{"formula": "AuCd", "case": "(11-20) slab, about 8 Å thick, with indium in place of the outermost cadmium", "xc": "DFT (PBE)", "remark": "doubtful", "D(E) averaged from about 0.2 eV below to about 0.2 eV above EF [states/eV per atom]": 0.314}
{"formula": "SnGe₃O₈", "sg": "No. 65", "case": "neutral vacancy on the Ge sublattice (V_Ge) (site 1 of 2), 24-atom simulation cell", "xc": "DFT (PBE)", "net magnetic moment of the simulation cell (spin only) [μB]": 3.969, "largest local magnetic moment (spin contribution) [μB]": 0.567}
{"formula": "SiGe", "sg": "No. 44", "xc": "DFT (PBEsol)", "cell volume per atom [Å³ per atom]": 21}
{"formula": "Ni₂InSb", "sg": "No. 31", "xc": "DFT (LDA)", "remark": "doubtful: it includes the strain energy of another functional's geometry", "formation energy per atom [eV per atom]": -0.1}
{"formula": "AuBi₂", "sg": "No. 225", "xc": "r2SCAN+D4", "mean magnitude of the group velocity on the Fermi surface [10⁵ m/s]": 13.16}
{"formula": "alpha-GeTe", "sg": "R3m", "case": "(11-20) surface, 4.2 Å film", "xc": "DFT (r2SCAN)", "remark": "doubtful: it includes the strain energy of another functional's geometry", "surface energy per unit area [J/m^2]": 0.2}
{"formula": "Ni₂AsBi", "sg": "No. 187", "case": "(11-20) facet, t_film = 5.7 Å", "xc": "DFT (PBE)", "vacuum work function [eV]": 4.5}
{"formula": "FeCo2Pt", "sg": "Pmmm", "case": "(110) surface, 4.2 Å film", "xc": "DFT (PBEsol)", "magnetic moment [μB per atom]": 1.7}